Calculated properties

When the gas-phase bond fission of RhO(OH) yielding Rh(OH) + O is calculated with ωB97M-V//ωB97X-D3(BJ) (remark: not checked against measurements; unsure, as CCSD(T) disagrees), the BDE(0 K) is 3.86 eV.